hexagonal Te2Se (P63mc) by r²SCAN+rVV10 -> formation energy 0.0 eV per atom
orthorhombic Mn2Pd5Zn(221) slab (Cmmm) by r2SCAN -> work function 4.6 eV
monoclinic ordered Sc2Se0.5S2.5 (C2/m) by r2SCAN -> lattice thermal conductivity along a at 300 K by the Boltzmann equation in r2SCAN 4.66 W/(m K), lattice thermal conductivity along b at 300 K by the Boltzmann equation in r2SCAN 8.29 W/(m K), lattice thermal conductivity along c at 300 K by the Boltzmann equation in r2SCAN 2.99 W/(m K), free path beyond which half of the heat is carried at 300 K by the Boltzmann equation in r2SCAN 26.6 nm, mean lattice thermal conductivity with one isotope of each element at 300 K by the Boltzmann equation in r2SCAN 5.27 W/(m K), share of the heat-carrying phonons' scattering that is by four-phonon collisions at 300 K by the Boltzmann equation in r2SCAN 6.0 %
antifluorite lithium oxide, temperature: 300 by Boltzmann equation in r²SCAN -> mean lattice thermal conductivity in r2SCAN at 300 K 22.34 W/(m K), lattice thermal conductivity in its worst direction at 300 K by the Boltzmann equation in r2SCAN 22.34 W/(m K), ratio of the best direction's lattice thermal conductivity to the worst's at 300 K by the Boltzmann equation in r2SCAN 1.00, mean width of the phonons, as a share of their frequency, at 300 K by the Boltzmann equation in r2SCAN 2.10 %, share of the lattice thermal conductivity that is tunnelling between modes at 300 K by the Boltzmann equation in r2SCAN 3.00 %